Computed values

r2SCAN run on cubic Cu4PdNb in F-43m, Mn replacing Nb (Mn_Nb), 1 in every 4 substituted finished: density of states within about 0.4 eV of the Fermi level = 0.483 states/eV per atom, spin polarisation near the Fermi level = -0.53 %, net spin moment of the cell = 4.276 μB, largest spin moment on one atom = 4.328 μB